Simulation summary

a-SiBCN (atomic ratio Si:B:C:N = 16:8:46:30, 2.898 g/cc); r²SCAN+rVV10 (remark: a learned potential made the glass; the alloy has partly unmixed; this method failed its lab check; its conductivities tend to be low); harmonic (Allen-Feldman) thermal conductivity at 100 K 0.470 W m⁻¹ K⁻¹; harmonic (Allen-Feldman) thermal conductivity at 150 K 0.819 W m⁻¹ K⁻¹; harmonic (Allen-Feldman) thermal conductivity at 200 K 1.12 W m⁻¹ K⁻¹; harmonic (Allen-Feldman) thermal conductivity at 250 K 1.37 W m⁻¹ K⁻¹; harmonic (Allen-Feldman) thermal conductivity at 400 K 1.85 W m⁻¹ K⁻¹; harmonic (Allen-Feldman) thermal conductivity at 500 K 2.03 W m⁻¹ K⁻¹
amorphous Mo50Ni50; r²SCAN (remark: a learned potential made the glass; some cells are partly ordered; this method failed its lab check); thermal conductivity at 300 K 7.19 W m⁻¹ K⁻¹; electronic thermal conductivity κe at T = 300 K 6.33 W m⁻¹ K⁻¹; vibrational contribution to the thermal conductivity at 300 K 0.85 W m⁻¹ K⁻¹
amorphous Sn7Se93; r²SCAN+rVV10 (remark: a learned potential made the glass); specific mass 4.36 g/cc
amorphous tin indium oxide (Sn0.63In0.37O1.815); r²SCAN (remark: a learned potential made the glass); total dielectric constant (electronic + ionic) 15.398
a-InHfZnSnOx (In:Hf:Zn:Sn = 50:24:14:12); r²SCAN+rVV10 (remark: a learned potential made the glass); clamped-ion relative permittivity 4.35; static dielectric constant (electronic + ionic) 19.0
a-AlLaTiOx (Al:La:Ti = 76:16:8); r²SCAN+rVV10 (remark: a learned potential made the glass; this method failed its lab check; its conductivities tend to be low); harmonic (Allen-Feldman) thermal conductivity at 600 K 1.39 W m⁻¹ K⁻¹
amorphous hafnium silicon titanium oxide (Si/(Hf+Si+Ti) = 0.29, Ti/(Hf+Si+Ti) = 0.13); r²SCAN+rVV10 (remark: a learned potential made the glass); clamped-ion relative permittivity 3.75; static dielectric constant (electronic + ionic) 14.6
a-Ge–Sb–P–Te (23 at.% Ge, 28 at.% Sb, 14 at.% P and 35 at.% Te); r²SCAN+rVV10 (remark: a learned potential made the glass); specific heat capacity in the harmonic approximation at 500 K 0.246 J g⁻¹ K⁻¹; specific heat capacity in the harmonic approximation at 600 K 0.247 J g⁻¹ K⁻¹